Calculated properties

## hexagonal Ru [#194], Ge solute atom at an Ru lattice site near the I2 SF on (0001)
r²SCAN results
remark: not checked against measurements; the reference site may not be converged
E$_{seg}$ at the site nearest the fault plane, negative for binding: -0.519 eV

## cubic ZnSe [#216], Cu substituting for Zn at the (111) coherent twin boundary, rotation-type twin, total supercell charge -1
HSE06 on r²SCAN geometries results
remark: not checked against measurements
dopant segregation energy at the site closest to the fault plane, taken from the side of the polar fault with the lower dopant energy, negative values meaning segregation is favored: 0.007 eV
dopant segregation energy at the most favorable site near the fault, taken from the side of the polar fault with the lower dopant energy, negative values meaning segregation is favored: -0.001 eV

## cubic SiC [#216], Te_Si at the ISF on the (111) plane, q = 0
PBEsol on rescaled r²SCAN geometries (VASP) results
remark: not checked against measurements; the charge may not stay on the guest; a lower structure may be missing
E$_{seg}$ at the site nearest the fault plane, negative for binding: 0.674 eV
segregation energy at the lowest-energy site near the fault (negative = bound): 0.300 eV

## In substituting for one Si atom at a depth of 3.0 Å in Co/Si-terminated CoSi(100)
RPBE on rescaled rev-vdW-DF2 geometries results
remark: the same calculation in rev-vdW-DF2 missed its lab check on pure metals
seg. energy (ref. like site at depth 4.4 Å, negative favors this site): -0.08 eV